Computed values

PET-OMat-S (machine-learned potential) run on Ge3Nb2 in I4/mmm finished: volume = 17 Å³ per atom
WC run on Pb2SSe2Zn in Imm2 finished: volume = 25 Å³ per atom
DFT (PBEsol) run on CaS2 in C2/c finished: transverse speed of sound in a polycrystal = 3.074 km/s, elastic Debye temperature = 367.9 K
r2SCAN meta-GGA run on ordered PbCdS1.5Se0.5 in R-3m finished: lowest optical phonon at the zone centre (negative if imaginary) = 44.78 cm⁻¹